Si(100)-2×1 with the dangling bond of every dimer atom saturated by one H, etch step (*Si)2(*SiH)SiBr + HBr(g) → (*Si)2SiBr2 + *SiH2 (HBr breaking the Si-Si dimer bond), periodic slab with a lateral area of 1.18 nm² by r2SCAN+rVV10 (remark: its k-points omit Γ, so the gap may be too wide) → computed gap of the thin slab with its surface states (before the step) 1.67 eV, computed gap of the thin slab with its surface states (after the step, with any gaseous product gone) 1.73 eV
a-SiO<sub>2</sub> (4.1 OH/nm²), etch step (*O)2Si(OH)2 + H2O(g) + NH3(g) → (*O)Si(OH)3 + *OH + NH3(g) (H2O breaking the Si-O back bond, with NH3 as the proton's relay; once the site has reacted with 1 H2O), initial coordination shell of the reacting Si: 4 O at 1.61, 1.63, 1.63 and 1.63 Å, scissile bond 1.63 Å, supercell area 1.45 nm² by HSE06-D3(BJ)//r2SCAN+rVV10 (remark: one patch of a glass that a learned potential made; one site of one small amorphous model; the surface is metastable, as it has a lower form) → computed gap of the thin slab with its surface states (before the step) 7.39 eV, highest occupied level of the slab (before the step, relative to vacuum) -9.03 eV, lowest unoccupied level of the slab (before the step, relative to vacuum) -1.64 eV, computed gap of the thin slab with its surface states (after the step, with any gaseous product gone) 7.46 eV, highest occupied level of the slab (after the step, with any gaseous product gone, relative to vacuum) -9.08 eV, lowest unoccupied level of the slab (after the step, with any gaseous product gone, relative to vacuum) -1.62 eV
bare β-Si3N4(0001), etch step *Si + *NH2 + HCl(g) → *Si-Cl + NH3(g) (HCl turning NH2 into NH3; once the site has reacted with 2 HCl), 1.50 nm² cell by HSE06-D3(BJ)//r2SCAN+rVV10 (remark: the surface is metastable, as it has a lower form) → computed gap of the thin slab with its surface states (before the step) 3.48 eV, highest occupied level of the slab (before the step, relative to vacuum) -6.61 eV, lowest unoccupied level of the slab (before the step, relative to vacuum) -3.12 eV, computed gap of the thin slab with its surface states (at the transition state) 2.37 eV, computed gap of the thin slab with its surface states (after the step, with any gaseous product gone) 3.17 eV, highest occupied level of the slab (after the step, with any gaseous product gone, relative to vacuum) -6.99 eV